DFT results

OsIr<sub>2</sub>ZnGa<sub>2</sub>Ge<sub>2</sub> [Pnn2]
functional: r2SCAN meta-GGA
bulk modulus: 187 GPa

W<sub>4</sub>Re<sub>3</sub>CN<sub>2</sub> [P-6m2]
functional: r2SCAN meta-GGA
bulk modulus: 388 GPa

Mg<sub>2</sub>InGa<sub>4</sub> [I4/mmm]
functional: r2SCAN meta-GGA
bulk modulus: 60 GPa

Pd<sub>5</sub>Cu<sub>2</sub>In<sub>2</sub> [P4/mmm]
functional: r2SCAN meta-GGA
bulk modulus: 155 GPa

Ag<sub>2</sub>GeS<sub>3</sub> [Cmc2<sub>1</sub>]
functional: r2SCAN meta-GGA
bulk modulus: 56 GPa

Li5AgB6C6 [R-3m]
functional: r2SCAN meta-GGA
bulk modulus: 163 GPa

KMo3Te3 [P63/m]
functional: r²SCAN+rVV10
bulk modulus: 36 GPa

LiMg6Ga2AlTe9 [C222]
functional: r²SCAN+rVV10
bulk modulus: 33 GPa

r-boron nitride
functional: r²SCAN+rVV10
bulk modulus: 146 GPa
observed: bulk modulus = 33.4 GPa (rhombohedral, energy-dispersive XRD)

TaNb<sub>2</sub>VIr<sub>4</sub>Ge<sub>4</sub> [Pm]
functional: r2SCAN meta-GGA
bulk modulus: 230 GPa

ReO2 [Pbcn]
functional: r²SCAN+rVV10
bulk modulus: 300 GPa

Y4P2S [R-3m]
functional: r2SCAN meta-GGA
bulk modulus: 72 GPa

MgZr<sub>2</sub>N<sub>3</sub> [Pnma]
functional: r2SCAN meta-GGA
bulk modulus: 230 GPa

NbC<sub>6</sub> [R-3m]
functional: r2SCAN meta-GGA
bulk modulus: 292 GPa

Li<sub>5</sub>Al<sub>10</sub>Nb<sub>3</sub>V<sub>2</sub>N<sub>20</sub> [P2<sub>1</sub>]
functional: r2SCAN meta-GGA
bulk modulus: 143 GPa

YVGe<sub>3</sub> [P6<sub>3</sub>/mmc]
functional: r2SCAN meta-GGA
bulk modulus: 97 GPa